Computed values

Compound & System & Theory & Remark & Electrostatic potential jump from the vacuum below to the vacuum above [mV] \\
\hline
a bilayer of GaSe-type Ga2SSe (S-Ga-Ga-Se from the bottom) on PtSe2 midway between AbC AbbA and AbC BccB stacking & sites lettered from the bottom, anions in capitals, strained to a common lattice & rev-vdW-DF2 & not checked against measurements & 352.3 \\